{"compound": "CuAl5", "space_group": "Amm2", "method": "EAM (force field)", "remark": "doubtful: it relaxed to a cell whose proportions differ from the given one's by over 8%; without LO-TO splitting", "highest phonon wavenumber at q = 0 (without LO–TO splitting) [cm-1]": 285}